Computed values

AgKO2 (Pmmm), neutral Ag vacancy, 32-atom simulation cell
functional: HSE06 hybrid DFT
calculated highest occupied to lowest unoccupied eigenvalue gap: 0.680 eV
total magnetization of the cell: 3 μ_B
highest spin magnetic moment among all atomic sites: 0.708 μ_B

Ca2Pd3AuGa4 (C222), Al substituting for Ga (site 2 of 3), 1 in 12
functional: r2SCAN meta-GGA
remark: doubtful: this method may have relaxed the cell to another structure than the given one
density of electronic states g(E) within roughly 0.4 eV on either side of the Fermi level: 0.444 states/eV per atom

PbLiRbCl6 (P312)
functional: DFT (PBEsol)
C33: 15.53 GPa
C44: 6.45 GPa
νH: 0.314
longitudinal sound speed in the polycrystalline material: 2.593 km s⁻¹
S-wave velocity of the polycrystalline material: 1.350 km s⁻¹
elastic Debye temperature θD: 144.2 K

TiZrHfS6 (P3m1), S-site Sb (site 6 of 6), site fraction 1/24
functional: optB86b-vdW
remark: doubtful: the moment doesn't fit the electron count, so bands are partly filled on this k-mesh
calculated highest occupied to lowest unoccupied eigenvalue gap: 0.000 eV